Calculated properties

crystal, symmetry, system, functional, remark, result, expt.
ordered Cd0.75Zn0.25S, P-43m, "(001) biaxial strain, ε = -1%", PBEsol, doubtful, average ε_∞ 6.360, -
WAl, P-6m2, -, EAM (force field), doubtful: it relaxed to a cell whose proportions differ from the given one's by over 8%, mean atomic volume 17.4 A^3/atom, -
FeCoSi, P-3m1, -1.2% biaxial strain in the (0001) plane, PBE, -, a-axis length 3.898 Å; unit-cell edge length c 4.906 Å; density 7.349 g/cm3; ⟨d_NN⟩ 2.376 Å; shortest Si nearest-neighbour distance 2.357 Å; longest Si–X distance (X = first-shell neighbor) 2.866 Å, -
ordered HgS0.875Se0.125, P3m1, -, LDA, -, mean atomic volume 25.1 A^3/atom, -
CsRb3Cr2F12, P-4m2, -, PBE+U, -, "calculated lowest unoccupied minus highest occupied band energy on the Brillouin-zone sampling grid (can exceed the band gap, 0 if smaller than 0.1 eV) 1.93 eV", -
TiRu3O8, P2/m, "(001) biaxial strain, ε = -1%", PBEsol, -, D(E) averaged from about 0.4 eV below to about 0.4 eV above E_F 0.618 states/eV per atom; strain energy 1.849 meV per atom; mean in-plane stress σ_∥ (positive = tensile) -2.824 GPa, -
Hf4Co7Ge6, Im-3m, -, PBEsol, -, D(E) averaged from about 0.4 eV below to about 0.4 eV above E_F 0.442 states/eV per atom, -
MgLaYO4, I4mm, at 2 GPa, WC, -, calculated minimum vertical band gap 2.773 eV, -
ordered Ta1.5Nb0.5CrN3, Pm, "AFM, alternating (001) planes", vdW-DF-C09, doubtful: it includes the strain energy of another functional's geometry, ΔE vs. ferromagnetic start 53.23 meV per Cr atom, -
arsenic, Pm-3m, -, r2SCAN+D3(BJ), -, D(E) averaged from about 0.2 eV below to about 0.2 eV above E_F 0.371 states/eV per atom; average v_F 17.21 10⁵ m/s, -
CuAu-ordered In0.5Ga0.5Sb, -, -, MACE-MPA-0 (machine-learned potential), -, Voigt–Reuss–Hill shear modulus 21.03 GPa; E_VRH 54.60 GPa; elastic constant C11 78.93 GPa; elastic constant C12 18.05 GPa; elastic constant C13 37.15 GPa; elastic constant C33 63.53 GPa, -
MoCrNi2, P4/mmm, -, SevenNet-0 (machine-learned potential), -, Voigt–Reuss–Hill shear modulus 76.38 GPa; E_VRH 209.3 GPa; elastic constant C11 420.3 GPa; elastic constant C12 178.4 GPa; elastic constant C13 220.0 GPa; elastic constant C33 346.6 GPa, -
ordered Ba0.5Ca0.5CdO2, P4/mmm, -, PBE, -, density 5.786 g/cm3; ⟨d_NN⟩ 2.347 Å; a-axis length 4.391 Å; unit-cell edge length c 6.938 Å; average nearest-neighbor distance at the 8-coordinate Ba site 2.892 Å, -
MoVSe4, P-6m2, -, optB88-vdW, -, D(E) averaged from about 0.2 eV below to about 0.2 eV above E_F 0.159 states/eV per atom; degree of spin polarisation around E_F -37.45 %; maximum site-projected spin moment 1.045 Bohr magnetons, -
HfZrSnS6, -, "sheet, +1.2% biaxial strain in its plane", PBE, -, ionization energy 6.72 eV, -
ordered MgS0.25Se0.75, Cm, "Cm-ordered, unlike-pair fraction 42%", PBEsol, -, calculated E_gap 2.64 eV, -
CdI2-type magnesium iodide, -, "biaxially strained by +1.6% in the (0001) plane, cell otherwise fixed", r2SCAN+D3(BJ), -, strain energy 3.370 meV per atom; mean in-plane stress σ_∥ (positive = tensile) 0.950 GPa, -
NiCu3, Cmmm, -, WC, -, D(E) averaged from about 0.2 eV below to about 0.2 eV above E_F 0.515 states/eV per atom; average v_F 5.426 10⁵ m/s, -
zirconium diselenide, -, atomically thin sheet, rev-vdW-DF2, -, EA 5.25 eV, -
InAu2N, P4/mmm, -, PBEsol, -, mean atomic volume 22.2 A^3/atom, -
ordered In0.75Ga0.25Te, -, atomically thin sheet, PBEsol+D3, -, ionization energy 5.41 eV, -
tungsten mononitride, P-6m2, lattice fixed to that of NbN, PBEsol, -, D(E) averaged from about 0.2 eV below to about 0.2 eV above E_F 0.516 states/eV per atom; average v_F 6.881 10⁵ m/s; Voigt–Reuss–Hill shear modulus 142.8 GPa; E_VRH 373.0 GPa; elastic constant C11 541.4 GPa; elastic constant C12 144.7 GPa, unstrained WN (phase not stated): Young's modulus = 390 GPa (single crystal)
tantalum arsenide, I41md, -, PBE, -, mean atomic volume 17.6 A^3/atom, -
TiMoS4, P-6m2, -, PBE+D3(BJ), -, Voigt–Reuss–Hill shear modulus 31.51 GPa; E_VRH 79.63 GPa; elastic constant C11 187.6 GPa; elastic constant C12 59.73 GPa; elastic constant C13 10.91 GPa; elastic constant C33 61.14 GPa, -